According to r²SCAN, AsMg₂N₃ (Cmc2₁) (remark: without LO-TO splitting) has a highest zone-center phonon of 838 cm-1.
According to r2SCAN+rVV10, H₆Na₂O₆Zr (R3) (remark: without LO-TO splitting) has a highest zone-center phonon of 3721 cm-1.
At the HSEsol level, CdMgTe₄Zn₂ (I4̄2m) (remark: without LO-TO splitting) shows a highest zone-center phonon of 272 cm-1.
According to B3LYP, Si2Se (Cmcm) (remark: without LO-TO splitting) has a highest zone-center phonon of 523 cm-1.